DFT results

* In4Se3S (Cm): r²SCAN+rVV10 E_f -0.66 eV atom⁻¹
* La10Bi8O27 (P1): r2SCAN E_f -2.66 eV atom⁻¹
* La3B2N5 (P21/c): r2SCAN E_f -1.58 eV atom⁻¹
* HfBeSi (P63/mmc): r²SCAN+rVV10 E_f -0.70 eV atom⁻¹
* alpha-TiNBr (Pmmn): optB86b-vdW E_f -1.50 eV atom⁻¹
* Ru3Ge7 (Im-3m): PBEsol E_f -0.26 eV atom⁻¹
* CdP (Pbca), no spin: r2SCAN E_f -0.14 eV atom⁻¹
* AgAlTeS (Cc): r²SCANh E_f -0.69 eV atom⁻¹